Simulation summary

[PBE+U] SnAl22Eu6 (No. 225): average volume per atom = 21.9 Å³/atom
[DFT-r2SCAN] δ′-Al3Li, +1.5% uniaxial strain along [111]: lowest q = 0 optical phonon frequency ν_opt (minus sign if imaginary) = 219.5 cm^-1